Computed values

## Nb2GeSe2 (space group R-3m)
rev-vdW-DF2 results
calculated E_gap: 0.00 eV

## NiMoV2 (space group P4/mmm), at p = 3 GPa
HSE12s results
calculated E_gap: 0.00 eV